{"formula": "Zr2Ba5P3", "sg": "P4/mmm", "xc": "r²SCAN", "formation energy [eV/atom]": -0.65}
{"formula": "IrCuO2", "sg": "P-1", "xc": "r²SCAN", "ρ [g/cm³]": 10.95, "E_compound − E_competing phases [meV atom⁻¹]": 84, "atomization energy per atom [eV/atom]": 4.83, "N(EF) [per eV per atom]": 0.45}
{"formula": "W4Zn3", "sg": "Fmmm", "xc": "r²SCAN", "average volume per atom [Å3/atom]": 15.2}
{"formula": "MgY2Se4", "sg": "C2/m", "case": "(10-3) slab", "xc": "r2SCAN+rVV10", "surface formation energy [J/m^2]": 0.52}
{"formula": "Ni4Sr8O15", "sg": "P-4m2", "xc": "r²SCAN", "formation energy [eV/atom]": -2.26}
{"formula": "Ga3CuO6", "sg": "P-1", "xc": "r²SCAN", "average volume per atom [Å3/atom]": 10.4}
{"formula": "Nb2FeCoTe4", "sg": "P3m1", "xc": "r²SCAN", "average volume per atom [Å3/atom]": 25.2}
{"formula": "Al6Ge", "sg": "Cmcm", "xc": "r²SCAN", "ρ [g/cm³]": 3.26, "E_compound − E_competing phases [meV atom⁻¹]": 179, "atomization energy per atom [eV/atom]": 3.45, "N(EF) [per eV per atom]": 0.38}
{"formula": "Pt4Ta3C", "sg": "P2_1/m", "xc": "r²SCAN", "average volume per atom [Å3/atom]": 14.8}
{"formula": "Ba5TeS4", "sg": "I4/m", "xc": "r2SCAN+rVV10", "formation energy [eV/atom]": -2.34}
{"formula": "Ag3Ni2LaSb4", "sg": "Pc", "case": "spin-unpolarized", "xc": "r2SCAN+rVV10", "average volume per atom [Å3/atom]": 21.2}
{"formula": "Zr5C3", "sg": "P2_1/m", "xc": "r²SCAN", "ρ [g/cm³]": 6.25, "atomization energy per atom [eV/atom]": 7.22, "N(EF) [per eV per atom]": 0.429}